Computed values

## P diffusion along the Σ5 (310)[001] symmetric tilt grain boundary in fcc Cu
DFT (PBEsol) results
remark: the same calculation in r2SCAN missed its lab check
segregation energy from its most stable site in bulk Cu (negative if bound): -0.70 eV